1. amorphous InGaZnO4 of low density (5.24 g/cm³), O atom (neighbours Ga at 1.84 Å (which has 4 O), Ga at 1.84 Å (4 O), In at 2.50 Å (5 O); 2.35 Å from the defect) at interstitial H (charge -1; as H on metal; nearest metals In at 1.8 Å, In at 1.9 Å, Zn at 2.6 Å, Ga at 2.8 Å and In at 3.4 Å): r2SCAN (remark: such values missed their lab check; a learned potential made the glass; usually not the lowest form at this charge; includes a lasting rearrangement of the glass) quadrupole coupling C_Q of ¹⁷O 5.69 MHz, field-gradient asymmetry η 0.37
2. hydroxylated α-cristobalite SiO₂(101) with 4.9 single silanols per nm², reaction O-Zr(C5H5)(NMe2)2* + NH3 → O-Zr(C5H5)(NH2)(NMe2)* + HNMe2 (co-reactant's ligand exchange; following O-H* + ZrCp(NMe2)3 → O-Zr(C5H5)(NMe2)2* + HNMe2; the grafted Zr is bonded to one O of the surface), periodic surface cell, 1.63 nm²: RPBE//r²SCAN+rVV10 (remark: not checked against measurements; other bonds change too) reaction energy (from the separated reactants to the separated products) -0.13 eV, reaction energy (from the separated reactants to the adsorbed products, before desorption) 0.45 eV, desorption energy of the gaseous product -0.58 eV